First-principles data

a (100)-oriented Al5 Cd2 surface [I4/mmm, no. 139] (slab thickness = 4.4 Å) was studied in PW91, where its work function φ equals 4.0 eV.

A (100) film of Pt2GeSi (about 8 Å thick ({110} on the underlying tetragonal axes), with Ta for the outermost Ge) was studied in r2SCAN, where its work function φ equals 4.7 eV.

Within PBE, a (001)-oriented Ni3 Pt1 surface [C2/c, no. 15] (slab thickness = 7.3 Å) is found to have a work function φ of 5.1 eV.

Within rev-vdW-DF2, a (110)-oriented fluorite-type Al2Cu surface (slab thickness = 8.1 Å) is found to have a work function φ of 4.7 eV.

A sheet of VSeTe [P-3m1] (3 layers) was studied in rev-vdW-DF2 (remark: doubtful), where its work function φ equals 5.5 eV.

Within r2SCAN, the (111) surface of L12 FeNi3 [Pm-3m] (4.0 Å film) is found to have a work function φ of 5.0 eV.

As substituting for Se in a sheet of InGaSSe (1 in 9) was studied in BLYP (remark: doubtful), where its work function φ equals 5.5 eV.

a (100)-oriented N3 Nb2 V1 surface [Pmn2_1, no. 31] (slab thickness = 8.7 Å) was studied in PBE, where its work function φ equals 4.0 eV.